Computed values

Compound & Case & Method & Remark & Isotropic hyperfine parameter a for ²⁷Al [MHz] & ²⁷Al anisotropic hyperfine constant b (A∥ = a + 2b) [MHz] \\
\hline
corundum (alumina) & nearest-neighbor C_Al–N_O pair, charge +1, spin 1/2, about C1 symmetry, nucleus: Al with 5 O at 1.84 to 1.97 Å and 1 N at 2.05 Å, 2.05 Å from the atom with the most spin & r²SCAN on HSE06 geometries & this charge is never the stable one; the isotropic part lacks core polarization & -12.2 & 1.18 \\